ωB97X-D3(BJ) run on gaseous SnF3Cl⁻, doublet, anion of: chlorotrifluorotin finished: maximum Hirshfeld net spin (α − β) at any one fluorine centre = 0.14, Hirshfeld spin on Cl = 0.24
r2SCAN on r2SCAN+rVV10 geometries run on bare C54-TiSi2(001), C atom (bonded to H and 2 C, and to Ti of the surface) of intact adsorbed pyridine, coverage 0.64 per nm² (remark: the thin slab distorts; the surface is metastable, as it has a lower form) finished: Q_Bader of C (ground state) = -0.27 e, Bader charge on C in the core-hole state, including the charge of the hole = -1.33 e, Bader electron gain ΔN of the adsorbate in response to core ionization (overestimates the transferred charge) = 0.87
rev-vdW-DF2 run on C2H2(ads) on NbSi2(10-12) with Si termination (remark: this method missed its lab check) finished: adsorption energy (negative values indicate binding) = -2.67 eV, formation energy with CH4(g) and H2(g) as reference states = 1.83 eV
ωB97M-V//ωB97X-D3(BJ) run on gas-phase ligand exchange Mo(CH2CHCH2)Cp(CO)2 + AlH3 → MoH(CH2CHCH2)(CO)2 + AlH2Cp (remark: not checked against measurements) finished: enthalpy change at 298 K from the separated reactants to the singlet activated complex of step 1 of 2 = 55.9 kJ/mol
harmonic transition-state theory on optB88-vdW//rev-vdW-DF2 run on dissociation of adsorbed OH into adsorbed H and O on Ir(111) (remark: the same calculation in rev-vdW-DF2 missed its lab check on barriers) finished: log10 of the forward rate coefficient in s⁻¹ at 200 °C = 4.4, log10 of the forward rate coefficient in s⁻¹ at 300 °C = 5.9, log10 of the forward rate coefficient in s⁻¹ at 400 °C = 7.0, log10(k_rev/s⁻¹) at 300 °C, per site at unit coverages = 2.9
PBE0-D3(BJ) run on gaseous Mo(nPr)Cl5 finished: Mo-C bond length (central atom to ligand) = 2.209 Å, shortest center-to-ligand Mo-Cl distance = 2.254 Å, longest Mo–Cl distance from central atom to ligand = 2.382 Å, IAO partial charge of the central Mo atom = 1.20 e, QTAIM atomic charge q(Mo) at the central atom = 2.09 e
DFT-r2SCAN run on amorphous In-Zn-O with In:Zn = 1:2, In atom (neighbours O at 2.05, 2.12, 2.14, 2.27 and 2.49 Å; nearest metal In at 3.16 Å; 4.11 Å from the defect) at interstitial H (charge 0; as H on metal; nearest metals Zn at 1.7 Å, Zn at 1.8 Å, In at 2.3 Å, In at 2.7 Å and Zn at 3.5 Å) (remark: a learned potential made the glass; this form is never the stable one in HSE06) finished: s-projected atomic spin population (PAW sphere) = 0.002 electrons, np↑ − np↓ within the atomic PAW sphere = 0.002 electrons, d component of the site-projected spin magnetisation (PAW sphere) = 0.001 electrons
LAK on r2SCAN geometries run on InGaZnO4 with an amorphous structure, Ga atom (bonded to 4 O; 2.66 Å from the defect) at interstitial H (charge -1; as a hydroxyl; nearest metals In at 2.5 Å, Ga at 2.6 Å, Ga at 2.7 Å, In at 2.8 Å and Ga at 2.9 Å) (remark: such values missed their lab check; a learned potential made the glass; metals trap two of the electrons, and in HSE06 such forms are almost never as stable as charge +1) finished: ⁷¹Ga quadrupolar coupling constant C_Q = 26.4 MHz
ωB97M-V/C-PCM//B3LYP-D4 with no outer waters and a literature proton hydration energy run on the aqueous half-reaction [Fe(H2O)6]³⁺ + e⁻ ⇌ [Fe(H2O)6]²⁺ (remark: the same calculation in ωB97M-V/SMD missed its lab check) finished: standard electrode potential relative to the standard hydrogen electrode (SHE) = 2.55 V
DFT (LDA) run on rutile-structured TiO2, (100) film clamped to the lattice of IrO2, space group Pnn2 (remark: not checked against measurements) finished: strain energy referenced to the fully relaxed, stress-free cell = 153.9 meV per formula unit, average in-plane stress (tensile positive) = 8.1 GPa, film in-plane strain set through the basal cell parameter (positive in tension) = -2.46 %, εin-plane imposed through lattice constant c (tensile strain positive) = 7.55 %
ωB97M-V//r2SCAN+rVV10 run on ZrCl4 on a fluorinated β-Ga2O3(010) slab with 2.9 terminal and 8.7 bridging F per square nanometre, molecular adsorption, coverage 0.73 nm⁻² (remark: not checked against measurements; the surface is metastable, as it has a lower form; a bond of the surface opens) finished: E_ads (negative for stable adsorption) = -2.32 eV
RPBE run on substitutional Sn on Ni sites at the (110) twin boundary of MnP-type NiSi, areal solute density 1/0.68 nm⁻² (remark: not checked against measurements) finished: solute binding energy at the most stable site relative to a substitutional site in bulk NiSi, negative if bound = -0.75 eV
harmonic transition-state theory on rev-vdW-DF2 run on the reaction AlH2(Me-amd)* → AlH(Me-amd)* + H* on Al/Ir-terminated IrAl(110), Me-amd: N,N'-dimethylacetamidinate (remark: this method missed its lab check on barriers; a bond is so stretched that an adsorbate may be little more than its pieces) finished: log10 of the forward rate coefficient in s⁻¹ at 200 °C = 12.1, log10 of the forward rate coefficient in s⁻¹ at 300 °C = 12.3, log10 of the forward rate coefficient in s⁻¹ at 400 °C = 12.5, log10(k_rev/s⁻¹) at 300 °C, per site at unit coverages = 10.3
PBE0-D3(BJ)//ωB97X-D3(BJ) run on dissociative ionization of gaseous C2HF to CF⁺ + CH + 2e⁻ by electron impact, parent molecule: fluoroacetylene finished: 0 K thermochemical threshold energy = 17.03 eV
r2SCAN+rVV10 run on polar orthorhombic ZrO2 (space group Pca2_1) with 3.12% of the cations replaced by Ca and 6.25% by Ta, stress-free cell, one SQS of composition Zr29Ta2CaO64, uniform +P to -P reversal, polar ↔ spacer layers (remark: not checked against measurements; the band's highest image may be no saddle; another path to the same state is lower) finished: switching barrier Eb = 99.0 meV per formula unit
RPBE//rev-vdW-DF2 run on reaction Ni(Cp)* → Ni* + (Cp)* on Si-terminated NiSi2(111) finished: activation energy from the adsorbed reactant = 0.51 eV
harmonic transition-state theory on optB88-vdW//rev-vdW-DF2 run on the reaction CH2CO* → CH2C* + O* on Si-terminated IrSi(011) (axes b < a < c) (remark: the same calculation in rev-vdW-DF2 missed its lab check on barriers) finished: log10 of the forward rate coefficient in s⁻¹ at 200 °C = -2.1, log10 of the forward rate coefficient in s⁻¹ at 300 °C = 0.6, log10 of the forward rate coefficient in s⁻¹ at 400 °C = 2.5, log10(k_rev/s⁻¹) at 300 °C, per site at unit coverages = 6.3, log10 γ at 300 °C, γ = reaction probability per gas-surface collision = -1.6
PBE0-D3(BJ)//ωB97X-D3(BJ) run on Nb(NH2)3⁻ + O dissociation channel of electron attachment to an isolated NbO(NH2)3 molecule (remark: not checked against measurements; a structure keeps a stray imaginary mode; a ground state's spin is unsure) finished: 0 K thermochemical threshold energy = 7.55 eV
r2SCAN+rVV10 run on Mg-doped, O-deficient tetragonal Hf0.5Zr0.5O2 (P42/nmc) with Mg on 3.12% of cation sites and compensating vacancies on 1.56% of O sites, epitaxially strained to the (111) plane of the polar phase at -3% biaxial strain, in its own lowest-energy orientation, single Zr16Hf15MgO63 SQS (remark: not checked against measurements; the tetragonal cell is distorted, and is tetragonal only on average) finished: average ion-clamped dielectric constant ε∞ = 4.72
r2SCAN+rVV10 run on polar o-phase (Pca21) HfO2 (001) film with 6 layers of metal ions and vacuum on both sides, polar axis c, in-plane lattice relaxed, with areas as cut, with 1 × (OH⁻ added on the positive face and H⁺ added on the negative face) per 26 Å² cell (remark: the same calculation in HSE06 missed its lab check; sensitive to the arrangement of H; the k-mesh can miss a band edge) finished: IP (bulk VBM, P⁺ surface) = 6.87 eV, ionisation potential from the bulk valence band maximum at the negatively polarised face = 6.75 eV
transition-state theory on r2SCAN+rVV10 run on bare W(110) slab, reaction Mo(CO)6 → Mo(CO)5* + CO* at a full inhibitor layer of ethanethiol (bound by EtSH → C2H5S* + ½ H2; 6.1 per nm²), less one molecule per cell,, cell footprint 1.48 nm², gas pressure set to 10 Pa (remark: not checked against measurements; from a constrained structure, not a true saddle; other bonds change too; the inhibitors move aside, over an unknown barrier; the top may be a constrained point on the way into the layer; with estimated vibrations) finished: decadic logarithm of the reverse reaction rate constant, k in s⁻¹, at 250 °C = -7.7
r2SCAN + T-matrix and Boltzmann transport run on wurtzite zinc oxide (space group P6_3mc, no. 186), S_O, neutral defect, directionally averaged (remark: this method missed its lab check) finished: lattice heat conductivity for 1 × 10¹⁷ defects per cubic centimetre at 300 K = 48.1 W m⁻¹ K⁻¹, κph (T = 300 K, n_def = 1 × 10¹⁸ cm⁻³) = 48.0 W m⁻¹ K⁻¹, lattice heat conductivity for 1 × 10¹⁹ defects per cubic centimeter at 300 K = 46.8 W m⁻¹ K⁻¹, phonon thermal conductivity at 300 K and a defect density of 1 × 10²⁰ cm⁻³ = 39.4 W m⁻¹ K⁻¹, κph (T = 300 K, n_def = 1 × 10²¹ cm⁻³) = 22.6 W m⁻¹ K⁻¹
r2SCAN+rVV10 run on GaN (wurtzite), Sr content 12.5% and Ge content 12.5% of cation sites, stress-free, Ga36Sr6Ge6N48 SQS supercell, one configuration finished: mass density ρ = 5.849 g/cc, effective polar phonon frequency perpendicular to c = 490 1/cm, effective polar phonon frequency for E ∥ c = 472 1/cm
scalar-relativistic r2SCAN run on an isolated pair of neutral Ne and Au atoms, lowest electronic state found, spin-unrestricted finished: N↑ − N↓ at 0.6 Å separation = 1, N↑ − N↓ at 0.7 Å separation = 1, N↑ − N↓ at 0.8 Å separation = 1, N↑ − N↓ at 0.9 Å separation = 1, N↑ − N↓ at 1 Å separation = 1, N↑ − N↓ at 1.1 Å separation = 1